Calculated properties

Compound	System	Functional	Remark	Result
O–O-preserving pathway for Hf–N cleavage by H₂O₂(aq) in a HfF₃-NHHf(OH)₃ cluster representing the oxidized surface of hafnium nitride	3 additional explicit waters, etchant concentration 1 mol/L, via initial coordination of the entering group to the metal	LC-ωPBE-D3(BJ)/SMD//B3LYP-D4	this method missed its lab check; includes the metal's uptake of water; the metal may hold too few waters; forms with a further bridge, which can be much lower, were left out	Gibbs free energy of the reactant complex relative to the separated reactants at 25 °C -181.5 kJ mol⁻¹; ΔG of TS1 for Hf-O bond formation at 25 °C with respect to the separate reactants -156.7 kJ mol⁻¹; relative free energy ΔG of IM1 at 25 °C (bond still intact, new ligand other than water at the metal centre, separated reactants taken as zero) -192.9 kJ mol⁻¹; ΔG(separated reactants → TS2) at 25 °C (H transfer) -192.6 kJ mol⁻¹; Gibbs free energy change at 25 °C from the separated reactants to the second intermediate, with the bond intact and a new non-water ligand on the metal center -208.6 kJ mol⁻¹; ΔG(separated reactants → Hf-N cleavage TS3) at 25 °C -134.8 kJ mol⁻¹
Si-O bond cleavage of cluster Si(CF₃)(OH)₂-OSiH₃ (modelling a low-k film or a silane monolayer) by aqueous HF with H₃O⁺	microsolvated by 3 additional H2O, c(preassociated etchant) = 1 mol/L, associative path	LC-ωPBE-D3(BJ)/SMD//B3LYP-D4	this method missed its lab check	Gibbs free energy of the reactant complex relative to the separated reactants at 25 °C 25.2 kJ mol⁻¹; Gibbs free energy of the first transition state (Si-F bond formation and H transfer) relative to the separated reactants at 25 °C 44.2 kJ mol⁻¹; free-energy difference at 25 °C (first intermediate, an adduct, minus separated reactants) 27.8 kJ mol⁻¹; Gibbs free energy of the second intermediate (adduct) relative to the separated reactants at 25 °C 33.1 kJ mol⁻¹; ΔG(separated reactants → Si-O cleavage TS3) at 25 °C 38.5 kJ mol⁻¹; Gibbs free energy change from the separated reactants to the product complex at 25 °C 24.3 kJ mol⁻¹
aqueous-phase Zr–O bond breaking by the OH⁻ anion in zirconium silicate modeled by the Zr(OSiH₃)₂(OH)-OSiH₃ cluster	hydrolytic pathway, 1 M etchant, 3 added explicit waters	ωB97M-V/C-PCM//B3LYP-D4	this method missed its lab check; includes the metal's uptake of water; the metal may hold too few waters; forms with a further bridge, which can be much lower, were left out	Gibbs free energy of the reactant complex relative to the separated reactants at 25 °C -97.6 kJ mol⁻¹; Gibbs free energy change from the separated reactants to the product complex at 25 °C -69.1 kJ mol⁻¹
hydrolysis of the V–O bond in the V₂O₅ cluster model VO(OH)₂-OVO(OH)₂ by H2O in aqueous solution	hydrolytic cleavage in neat water with 3 additional explicit waters	ωB97M-V/SMD//B3LYP-D4	this method missed its lab check; includes the metal's uptake of water; the metal may hold too few waters; forms with a further bridge, which can be much lower, were left out	Gibbs free energy of the reactant complex relative to the separated reactants at 25 °C 18.1 kJ mol⁻¹; ΔG‡ (V–O cleavage, 25 °C, vs. separated reactants) 44.9 kJ mol⁻¹
H₃PO₄-mediated Ge–Si bond hydrolysis in Ge(SiH₃)₃–SiH₃ (SiGe cluster model) in water	1 M etchant, +3 explicit H2O, direct reaction, no adduct formed	r2SCAN-D4/SMD//B3LYP-D4	this method missed its lab check	Gibbs free energy of the reactant complex relative to the separated reactants at 25 °C 38.1 kJ mol⁻¹; ΔG‡ relative to separated reactants (Ge-O forming, Ge-Si breaking, H transfer, 25 °C) 192.0 kJ mol⁻¹; Gibbs free energy change from the separated reactants to the product complex at 25 °C 54.0 kJ mol⁻¹
NH₂O⁻-induced splitting of Ge(OH)₃-SiH₃ (SiGe model cluster) at its Ge–Si bond under aqueous conditions	3 extra explicit H2O, [etchant] = 1 M, associative pathway	LC-ωPBE-D3(BJ)/SMD//B3LYP-D4	this method missed its lab check	Gibbs free energy of the reactant complex relative to the separated reactants at 25 °C -12.9 kJ mol⁻¹; ΔG of TS1 for Ge-O bond formation at 25 °C with respect to the separate reactants 0.4 kJ mol⁻¹; free-energy difference at 25 °C (first intermediate, an adduct, minus separated reactants) 1.9 kJ mol⁻¹; ΔG_TS2 relative to the free reactants (Ge-Si breaking, T = 25 °C) 103.8 kJ mol⁻¹; second-intermediate free energy referenced to the free reactants (bond broken, entering group bonded to the centre, 25 °C) 92.4 kJ mol⁻¹; TS3 free energy referenced to the free reactants (H transfer, 25 °C) 91.2 kJ mol⁻¹
Si-C bond breaking by H₃PO₄ in the water-solvated Si(OSiH₃)(OH)₂-CH₃ cluster model of a low-permittivity organosilicate	1 M etchant, +3 explicit H2O, direct reaction, no adduct formed	PBE0-D3(BJ)/SMD//B3LYP-D4	this method missed its lab check	Gibbs free energy of the reactant complex relative to the separated reactants at 25 °C 6.6 kJ mol⁻¹; ΔG‡ (separated-reactant reference), TS with Si-O formation, Si-C cleavage, 3 H transfers, 25 °C 175.9 kJ mol⁻¹; Gibbs free energy change from the separated reactants to the product complex at 25 °C -76.0 kJ mol⁻¹
OH⁻-induced splitting of In(OH)₂(H₂O)-AsH₂ (InAs model cluster) at its In–As bond under aqueous conditions	1 extra explicit H2O, 1 M etchant, hydrolysis	LC-ωPBE-D3(BJ)/SMD//B3LYP-D4	this method missed its lab check; includes the metal's uptake of water; the metal may hold too few waters; with so few waters the separated reactants lie too high, so the etchant seems too reactive	Gibbs free energy of the reactant complex relative to the separated reactants at 25 °C -47.8 kJ mol⁻¹; G_rel(TS1), separated-reactant reference, In–As cleavage, 25 °C 57.6 kJ mol⁻¹; ΔG_INT relative to infinitely separated reactants (bond cleaved, no new group besides water bound to the metal), 25 °C 46.9 kJ mol⁻¹; ΔG(separated reactants → TS2) at 25 °C (H transfer) 55.3 kJ mol⁻¹; Gibbs free energy change from the separated reactants to the product complex at 25 °C -10.1 kJ mol⁻¹
aqueous SiH₂(OH)-Ge(SiH₃)₃ + F⁻ reaction (Si–Ge cleavage, SiGe cluster model)	3 extra explicit H2O, [etchant] = 1 M, associative pathway	ωB97M-V/SMD//B3LYP-D4	this method missed its lab check	Gibbs free energy of the reactant complex relative to the separated reactants at 25 °C 20.5 kJ mol⁻¹; ΔG of TS1 for Si-F bond formation at 25 °C with respect to the separate reactants 32.8 kJ mol⁻¹; TS3 free energy referenced to the free reactants (H transfer, 25 °C) 17.7 kJ mol⁻¹; Gibbs free energy change from the separated reactants to the product complex at 25 °C -39.8 kJ mol⁻¹
aqueous cleavage of the Si-O bond of Si(OH)2-O in the ring Si(OH)2O(SiH2O)4 (a cluster model of SiO2) by F⁻ with NH4⁺	microsolvated by 3 additional H2O, c(preassociated etchant) = 1 mol/L, associative path	ωB97M-V/C-PCM//B3LYP-D4	this method missed its lab check	Gibbs free energy of the reactant complex relative to the separated reactants at 25 °C 4.3 kJ mol⁻¹; ΔG of TS1 for Si-F bond formation at 25 °C with respect to the separate reactants 34.5 kJ mol⁻¹; ΔG(INT) vs. separated reactants (adduct, 25 °C) 13.0 kJ mol⁻¹; ΔG_TS2 relative to the free reactants (Si-O breaking, T = 25 °C) 55.8 kJ mol⁻¹; Gibbs free energy change from the separated reactants to the product complex at 25 °C 25.2 kJ mol⁻¹
the aqueous cleavage of the Si-C bond of Si(OH)F2-CH3 (a cluster model of a low-k organosilicate) by HF with H3O⁺	3 further explicit waters, etchant at 1 mol/L, its parts already together, associative path	PBE0-D3(BJ)/SMD//B3LYP-D4	this method missed its lab check	Gibbs free energy of the reactant complex relative to the separated reactants at 25 °C 22.9 kJ mol⁻¹; Gibbs free energy of the first transition state (Si-F bond formation and H transfer) relative to the separated reactants at 25 °C 55.0 kJ mol⁻¹; ΔG(INT) vs. separated reactants (adduct, 25 °C) 47.8 kJ mol⁻¹; ΔG of TS2 relative to the separated reactants (Si–O formation, Si–C cleavage and H transfer, 25 °C) 149.1 kJ mol⁻¹; Gibbs free energy change from the separated reactants to the product complex at 25 °C -55.9 kJ mol⁻¹
Ge–Ge bond rupture on OH⁻ attack in aqueous medium (germanium represented by the cluster GeH₂(GeH₃)–GeH₃)	1 M etchant, +2 explicit H2O, direct reaction, no adduct formed	ωB97M-V/SMD//B3LYP-D4	this method missed its lab check	Gibbs free energy of the reactant complex relative to the separated reactants at 25 °C 27.7 kJ mol⁻¹; relative free energy of the post-cleavage intermediate carrying a new group on its center (25 °C, sum of isolated reactants set to zero) 68.0 kJ mol⁻¹; ΔG(separated reactants → TS2) at 25 °C (H transfer) 96.9 kJ mol⁻¹; Gibbs free energy change from the separated reactants to the product complex at 25 °C 38.4 kJ mol⁻¹
the aqueous cleavage of the Si-H bond of SiH3-H by OH⁻ with N(CH3)4⁺	3 further explicit waters, etchant at 1 mol/L, its parts already together, associative path	ωB97M-V/SMD//B3LYP-D4	this method missed its lab check	Gibbs free energy of the reactant complex relative to the separated reactants at 25 °C 20.9 kJ mol⁻¹; ΔG of TS1 for Si-O bond formation at 25 °C with respect to the separate reactants 44.2 kJ mol⁻¹; free-energy difference at 25 °C (first intermediate, an adduct, minus separated reactants) 33.2 kJ mol⁻¹; second-intermediate free energy referenced to the free reactants (bond broken, entering group bonded to the centre, 25 °C) 35.1 kJ mol⁻¹; Gibbs free energy change from the separated reactants to the product complex at 25 °C -63.6 kJ mol⁻¹
aqueous-phase scission of the germanium–silicon bond in GeH₂(SiH₃)-SiH₃ (a molecular model for SiGe) by HF	1 M etchant, +2 explicit H2O, direct reaction, no adduct formed	ωB97M-V/C-PCM//B3LYP-D4	this method missed its lab check	Gibbs free energy of the reactant complex relative to the separated reactants at 25 °C 40.7 kJ mol⁻¹; Gibbs free energy of the transition state (Ge–F formation, Ge–Si cleavage, 3 H transfers) relative to the separated reactants at 25 °C 210.2 kJ mol⁻¹; Gibbs free energy change from the separated reactants to the product complex at 25 °C 19.4 kJ mol⁻¹
reaction of H₃O⁺(aq) with the GaN model cluster Ga(OH)F(H₂O)-NHGa(OH)₂(H₂O) that hydrolyzes the Ga–N bond	hydrolytic pathway, 1 M etchant, 3 added explicit waters	ωB97M-V/C-PCM//B3LYP-D4	this method missed its lab check; includes the metal's uptake of water; the metal may hold too few waters; forms with a further bridge, which can be much lower, were left out	Gibbs free energy of the reactant complex relative to the separated reactants at 25 °C -31.7 kJ mol⁻¹; free energy of the activated complex relative to the isolated reactants, Ga-N rupture and H transfer, 25 °C 32.5 kJ mol⁻¹; Gibbs free energy change from the separated reactants to the product complex at 25 °C -33.4 kJ mol⁻¹
hydrolysis of the Hf–O bond in the HfO₂ cluster model Hf(OH)₃-OHf(OH)₃ by H2O in aqueous solution	1 extra explicit H2O, pure water with no added etchant, hydrolytic mechanism	r2SCAN-D4/SMD//B3LYP-D4	this method missed its lab check; includes the metal's uptake of water; the metal may hold too few waters; forms with a further bridge, which can be much lower, were left out	Gibbs free energy of the reactant complex relative to the separated reactants at 25 °C -36.7 kJ mol⁻¹; ΔG‡ (Hf–O cleavage, 25 °C, vs. separated reactants) 5.2 kJ mol⁻¹; Gibbs free energy change from the separated reactants to the product complex at 25 °C 2.7 kJ mol⁻¹